Computed values

Within r2SCAN+U+rVV10, NH4CoPO4·6H2O (Pmn21) is found to have a lead of the best altermagnetic order over the best other of 0.0 meV per magnetic atom.

Within r2SCAN+U, F6Li2V (P42/mnm) is found to have a lead of the best altermagnetic order over the best other of 0.0 meV per magnetic atom.

Within r²SCAN, W3Co3N (Fd-3m) is found to have a lead of the best altermagnetic order over the best other of -96.8 meV per magnetic atom.

Within r2SCAN+U, CeCsMnO3 (Cmcm) is found to have a lead of the best altermagnetic order over the best other of -15.6 meV per magnetic atom.

YCu3Cr4O12 (Im-3) was studied in r2SCAN+U, where its lead of the best altermagnetic order over the best other equals -25.1 meV per magnetic atom.

Within r2SCAN+U, MnAsO4 (manganese(III) arsenate) (P21/c) is found to have a lead of the best altermagnetic order over the best other of -2.5 meV per magnetic atom.

Within r2SCAN+U, F6Mg2V (P42/mnm) is found to have a lead of the best altermagnetic order over the best other of 0.0 meV per magnetic atom.

sigma-nickel diphosphate was studied in r2SCAN+U, where its lead of the best altermagnetic order over the best other equals -3.1 meV per magnetic atom.

cementite-type tricobalt carbide was studied in r²SCAN, where its lead of the best altermagnetic order over the best other equals -80.4 meV per magnetic atom.

Ca5O12V3 (Pnma) was studied in r²SCAN, where its lead of the best altermagnetic order over the best other equals -0.3 meV per magnetic atom.

CCoGd (P42/mmc) was studied in r²SCAN, where its lead of the best altermagnetic order over the best other equals -62.6 meV per magnetic atom.

pyrochlore Ho2O7V2 was studied in r²SCAN, where its lead of the best altermagnetic order over the best other equals -16.7 meV per magnetic atom.